First-principles data

## InNb<sub>4</sub>C<sub>2</sub>P (space group P-6m2, No. 187), As-for-P substitution, site fraction 1/4
rVV10 results
density of states within about 0.4 eV of the Fermi level: 0.434 states/eV per atom

## permingeatite (Cu<sub>3</sub>SbSe<sub>4</sub>), Ir-for-Sb substitution, site fraction 1/4
r2SCAN results
density of states within about 0.4 eV of the Fermi level: 0.339 states/eV per atom

## Al<sub>3</sub>NiTi<sub>12</sub> (space group P4/mmm, No. 123), neutral Ti vacancy (site 4 of 5), calculated in a cell of 32 atoms
r2SCAN results
density of states within about 0.4 eV of the Fermi level: 1.207 states/eV per atom

## WTaSe<sub>3</sub>Te (space group P3m1, No. 156)
r2SCAN+rVV10 results
density of states within about 0.4 eV of the Fermi level: 0.390 states/eV per atom

## NbTaHfC<sub>3</sub> (space group P4mm, No. 99)
SCAN+rVV10 results
density of states within about 0.4 eV of the Fermi level: 0.288 states/eV per atom

## Nb<sub>3</sub>B<sub>4</sub> (space group C2/m, No. 12), Cl-for-B substitution (9-fold site), site fraction 1/20
r2SCAN results
density of states within about 0.4 eV of the Fermi level: 0.308 states/eV per atom

## Sn<sub>3</sub>GaPd<sub>4</sub>Y<sub>2</sub> (space group C222, No. 21), Cu-for-Pd substitution (site 2 of 3), site fraction 1/12
PBEsol results
density of states within about 0.4 eV of the Fermi level: 0.493 states/eV per atom

## InAg<sub>2</sub>Sr<sub>5</sub> (space group Fmmm, No. 69), La-for-Sr substitution (9-fold site), site fraction 1/20
HSE06 results
density of states within about 0.4 eV of the Fermi level: 0.673 states/eV per atom

## CuMnO2F2 (space group Cmmm)
HSE06 results
density of states within about 0.4 eV of the Fermi level: 0.133 states/eV per atom
spin polarisation near the Fermi level: 100 %
largest spin moment on one atom: 3.269 μB

## Ge9Si2C (space group P3m1), Sn substituting for Si (site 2 of 2), 1 in 6
HSE06 results
density of states within about 0.4 eV of the Fermi level: 0.059 states/eV per atom

## Ag<sub>3</sub>SF<sub>2</sub> (space group C2/m, No. 12), Se-for-S substitution, site fraction 1/5
vdW-DF-C09 results
density of states within about 0.4 eV of the Fermi level: 0.256 states/eV per atom

## InCa<sub>3</sub>NSb<sub>2</sub> (space group Immm, No. 71), neutral Sb on the In site, calculated in a cell of 35 atoms
HISS results
density of states within about 0.4 eV of the Fermi level: 0.044 states/eV per atom

## ZrHf<sub>5</sub>P<sub>2</sub>As<sub>2</sub> (space group Amm2, No. 38)
HISS results
density of states within about 0.4 eV of the Fermi level: 0.321 states/eV per atom
energy of mixing from Hf3PAs and Zr3PAs in the Cmcm structure: 5.524 meV/atom

## Fe4IrCoSi2 (space group P-4m2), Al substituting for Si, 1 in 8
r2SCAN results
density of states within about 0.4 eV of the Fermi level: 0.430 states/eV per atom
spin polarisation near the Fermi level: -5.02 %
net spin moment of the cell: 40.75 μB
largest spin moment on one atom: 2.886 μB

## Sn<sub>3</sub>Ti<sub>2</sub>S<sub>6</sub>Se<sub>4</sub> (space group P-1, No. 2), Cl-for-S substitution (next to 1 Ti), site fraction 1/12
HISS results
density of states within about 0.4 eV of the Fermi level: 0.075 states/eV per atom

## Ti<sub>2</sub>C (space group Fd-3m, No. 227), B-for-C substitution, 6.25% B-doped
PBEsol results
density of states within about 0.4 eV of the Fermi level: 0.538 states/eV per atom